Relaxed structures from a DFT study of the aqueous equilibrium [Pb(C4H5O6)(H2O)3]⁺ ⇌ [Pb(C4H4O6)(H2O)2] + H2O + H⁺; ligand, in any protonation state: L-tartrate

They can include metastable forms and fragments. Learned potentials proposed many of the starting structures.

A dissolved species (4 C, 11 H, 9 O and 1 Pb atoms, charge +1, singlet), relaxed in B3LYP-D4 in a continuum of water:
25
pbc="F F F"
Pb 1.089 2.753 0.67
O -1.004 1.664 0.339
C -1.237 0.872 -0.638
O -1.108 1.147 -1.843
C -1.649 -0.551 -0.225
O -2.007 -0.604 1.14
C -0.478 -1.508 -0.523
O 0.739 -1.134 0.098
C -0.857 -2.946 -0.148
O -1.876 -3.483 -0.533
O 0.021 -3.589 0.611
H -2.503 -0.866 -0.844
H -0.306 -1.515 -1.611
O 2.165 1.022 -0.724
O 0.997 0.567 2.241
O 0.396 3.433 -1.704
H -0.171 2.66 -1.96
H 3.088 0.882 -0.453
H 1.813 0.403 2.742
H 1.702 0.163 -0.546
H 0.304 0.676 2.914
H -1.658 0.213 1.545
H 0.612 -0.693 0.972
H 1.151 3.419 -2.314
H 0.776 -2.988 0.794

A dissolved species (4 C, 13 H, 10 O and 1 Pb atoms, charge +1, singlet), relaxed in B3LYP-D4 in a continuum of water:
28
pbc="F F F"
Pb -2.195 -1.29 -1.099
O -0.219 -1.636 0.384
C 0.144 -0.759 1.217
O -0.619 -0.017 1.885
C 1.657 -0.552 1.406
O 1.907 0.55 2.254
C 2.329 -0.337 0.046
O 1.773 0.747 -0.681
C 3.848 -0.187 0.191
O 4.524 -0.948 0.853
O 4.396 0.813 -0.487
H 2.068 -1.48 1.841
H 2.175 -1.242 -0.562
O -4.521 -0.017 -1.516
O -0.194 -0.229 -2.425
O -1.998 1.129 -0.332
O -3.107 -1.173 1.323
H -1.392 1.605 -0.923
H -4.782 0.009 -2.451
H -3.856 -0.561 1.398
H 0.455 0.191 -1.814
H 1.588 1.492 -0.082
H 1.031 0.848 2.569
H -0.488 0.484 -3.014
H -2.343 -0.712 1.745
H -4.351 0.909 -1.279
H -1.523 1.064 0.522
H 3.694 1.3 -0.968

A dissolved species (4 C, 15 H, 11 O and 1 Pb atoms, charge +1, singlet), relaxed in B3LYP-D4 in a continuum of water:
31
pbc="F F F"
Pb 0.009 -2.395 0.302
O -0.42 -0.081 0.707
C 0.358 0.895 0.954
O 1.509 0.826 1.427
C -0.213 2.269 0.551
O -1.614 2.221 0.447
C 0.422 2.754 -0.793
O 1.757 3.157 -0.569
C 0.376 1.638 -1.837
O -0.654 1.196 -2.309
O 1.557 1.119 -2.158
H 0.073 3.017 1.304
H -0.202 3.585 -1.154
O 1.945 -1.635 -1.296
O -1.117 -1.615 -2.005
O -2.747 -2.037 0.813
O -0.924 -2.444 2.898
O 2.073 -1.782 1.795
H -1.85 1.286 0.294
H 1.95 3.946 -1.099
H 2.256 1.631 -1.689
H 1.809 -0.727 -1.631
H 1.922 -2.195 -2.088
H -0.955 -0.664 -2.172
H -2.079 -1.688 -1.907
H -3.356 -2.622 0.336
H -3.017 -1.138 0.569
H -0.868 -3.327 3.296
H -1.835 -2.379 2.552
H 1.867 -2.018 2.713
H 1.969 -0.793 1.75

A dissolved species (4 C, 9 H, 8 O and 1 Pb atoms, charge +1, singlet), relaxed in B3LYP-D4 in a continuum of water:
22
pbc="F F F"
Pb -2.175 -0.879 -1.713
O -2.338 -0.651 0.751
C -1.44 -0.014 1.365
O -1.112 -0.196 2.564
C -0.627 1.028 0.586
O -1.218 1.213 -0.687
C 0.84 0.513 0.436
O 1.375 0.991 -0.776
C 1.728 0.93 1.612
O 1.277 0.708 2.823
O 2.82 1.433 1.403
H -0.644 1.983 1.136
H 0.832 -0.592 0.416
O -0.69 -2.659 -0.773
O 0.133 -0.591 -2.785
H -0.584 1.678 -1.263
H 2.253 1.377 -0.591
H 0.318 0.34 2.823
H -0.382 -3.297 -1.438
H -1.13 -3.188 -0.087
H 0.059 -0.075 -3.605
H 0.708 -0.053 -2.196

A dissolved species with 12 outer waters (4 C, 37 H, 22 O and 1 Pb atoms, charge +1, singlet), relaxed in B3LYP-D4 in a continuum of water:
64
pbc="F F F"
Pb -3.369 -2.797 0.108
O -1.864 -2.975 2.022
C -1.286 -1.999 2.585
O -1.823 -0.912 2.908
C 0.22 -2.149 2.879
O 0.747 -0.925 3.357
C 0.918 -2.616 1.592
O 0.474 -1.934 0.45
C 2.444 -2.636 1.713
O 3.005 -3.026 2.722
O 3.143 -2.277 0.648
H 0.34 -2.934 3.645
H 0.643 -3.674 1.449
O -4.541 0.732 -2.031
O -1.132 -3.536 -1.002
O -2.454 -0.747 -0.91
O -4.339 -1.137 1.749
H -1.687 -0.913 -1.512
H -4.178 1.639 -2.112
H -4.704 -0.304 1.339
H -0.508 -2.958 -0.497
H 0.597 -0.957 0.508
H -0.015 -0.321 3.447
H -1.101 -3.139 -1.892
H -3.543 -0.882 2.269
H -3.778 0.185 -1.739
H -2.154 -0.068 -0.241
H 2.622 -1.896 -0.122
O 2.55 0.989 2.311
H 2.133 0.207 2.724
H 3.379 0.669 1.879
O 4.306 0.91 -1.675
H 5.037 1.2 -2.268
H 3.648 1.645 -1.649
O -0.407 -1.311 -2.686
H 0.532 -1.209 -2.421
H -0.478 -0.874 -3.548
O 2.215 2.704 -1.378
H 1.727 2.868 -2.199
H 1.654 2.074 -0.868
O 4.797 0.108 0.924
H 4.5 -0.818 0.888
H 4.673 0.43 -0.003
O -1.677 1.048 0.907
H -2.296 1.817 0.96
H -1.772 0.528 1.731
O 2.237 -0.933 -1.529
H 3.048 -0.453 -1.806
H 1.749 -0.253 -1.015
O 0.905 0.801 0.184
H 1.475 0.962 0.983
H -0.022 1.034 0.439
O 6.436 1.611 -3.31
H 6.976 2.328 -2.94
H 6.18 1.932 -4.19
O -3.541 3.397 -1.963
H -2.687 3.564 -2.393
H -4.141 4.064 -2.334
O -5.406 1.052 0.591
H -4.834 1.817 0.817
H -5.214 0.908 -0.367
O -3.475 3.087 0.776
H -3.405 3.915 1.275
H -3.479 3.337 -0.178

A dissolved species with 12 outer waters (4 C, 33 H, 20 O and 1 Pb atoms, charge +1, singlet), relaxed in B3LYP-D4 in a continuum of water:
58
pbc="F F F"
Pb -2.663 -1.016 -1.477
O -3.367 -0.114 0.821
C -2.463 0.426 1.517
O -2.47 0.502 2.772
C -1.229 0.974 0.782
O -1.487 0.931 -0.594
C 0.019 0.086 1.167
O 0.931 -0.026 0.114
C 0.699 0.573 2.455
O -0.069 0.889 3.465
O 1.92 0.651 2.546
H -1.059 2.017 1.096
H -0.339 -0.934 1.376
O -1.8 -2.661 0.094
O -0.209 -1.255 -2.124
H -0.843 1.486 -1.155
H 1.406 0.84 -0.065
H -1.078 0.773 3.26
H -1.121 -3.239 -0.329
H -2.532 -3.248 0.432
H -0.092 -0.684 -2.926
H 0.253 -0.783 -1.389
O -5.153 -1.845 1.956
H -4.555 -1.153 1.579
H -6.021 -1.672 1.561
O 2.207 2.222 -0.475
H 2.165 2.913 0.233
H 3.157 1.961 -0.565
O -3.857 -4.074 1.078
H -4.417 -3.316 1.39
H -4.38 -4.509 0.388
O 4.171 -0.556 1.355
H 3.824 -1.363 0.929
H 3.37 -0.138 1.736
O 0.308 -3.782 -1.281
H 0.279 -4.544 -1.879
H 0.2 -2.981 -1.846
O 4.777 1.305 -0.559
H 5.003 0.857 -1.388
H 4.627 0.577 0.098
O 2.333 -2.435 0.203
H 1.835 -1.59 0.157
H 1.778 -3.065 -0.298
O 2.923 2.931 3.778
H 3.89 2.885 3.832
H 2.64 2.035 3.494
O -0.141 0.505 -4.168
H 0.31 0.437 -5.023
H -1.101 0.653 -4.363
O 2.061 4.151 1.457
H 1.147 4.426 1.622
H 2.374 3.772 2.315
O 0.046 2.356 -2.111
H 0.139 1.78 -2.902
H 0.922 2.351 -1.658
O -2.811 0.979 -4.435
H -3.087 1.55 -3.7
H -3.369 0.189 -4.35

A dissolved species with 12 outer waters (4 C, 41 H, 24 O and 1 Pb atoms, charge +1, singlet), relaxed in B3LYP-D4 in a continuum of water:
70
pbc="F F F"
Pb -1.277 -1.145 -0.664
O 0.232 -1.433 1.313
C 0.316 -0.546 2.212
O -0.636 0.137 2.662
C 1.702 -0.286 2.825
O 1.693 0.923 3.568
C 2.8 -0.276 1.756
O 2.574 0.603 0.673
C 4.185 -0.039 2.374
O 4.553 -0.551 3.412
O 4.993 0.741 1.665
H 1.912 -1.142 3.492
H 2.844 -1.294 1.337
O -3.604 1.282 -1.701
O 1.058 -0.197 -1.427
O -1.616 1.41 0.29
O -2.807 -1.222 1.581
H -0.978 2.127 0.057
H -2.947 1.089 -2.414
H -3.684 -0.764 1.585
H 1.582 0.083 -0.636
H 2.337 1.519 0.989
H 0.76 1.08 3.806
H 0.922 0.627 -1.955
H -2.194 -0.704 2.146
H -3.054 1.402 -0.899
H -1.424 1.186 1.221
H 4.516 1.04 0.861
O -3.4 -2.91 -1.265
H -3.38 -3.365 -0.389
H -4.133 -2.251 -1.243
O -0.112 -3.383 -1.451
H -0.696 -3.737 -2.167
H 0.755 -3.154 -1.869
O -5.195 -0.823 -1.23
H -4.625 -0.042 -1.479
H -5.966 -0.793 -1.816
O -5.334 -0.218 1.433
H -5.428 0.744 1.513
H -5.421 -0.405 0.466
O 5.246 5.01 -0.485
H 6.09 5.488 -0.472
H 5.356 4.345 -1.184
O -2.981 -3.94 1.282
H -2.958 -2.993 1.553
H -2.026 -4.178 1.246
O 0.176 3.402 -0.306
H 0.857 3.345 0.41
H -0.187 4.299 -0.261
O 2.005 3.021 1.669
H 1.81 2.555 2.507
H 2.914 3.41 1.779
O 4.531 3.932 1.948
H 5.034 3.111 2.074
H 4.836 4.289 1.079
O 0.5 2.149 -2.693
H 1.139 2.588 -3.274
H 0.428 2.709 -1.88
O -1.713 0.79 -3.643
H -0.912 1.282 -3.345
H -1.436 -0.138 -3.691
O -2.044 -4.227 -3.199
H -2.67 -3.743 -2.606
H -2.061 -3.745 -4.039
O -0.189 -4.253 1.152
H 0.018 -3.362 1.494
H -0.118 -4.113 0.179
O 2.256 -2.421 -2.402
H 1.911 -1.527 -2.154
H 2.36 -2.399 -3.366
